Q: What does DFT (r2SCAN) give for tetragonal Pd5In4 (I4/mmm)?
A: The net magnetization is 0.00 Bohr magnetons per atom.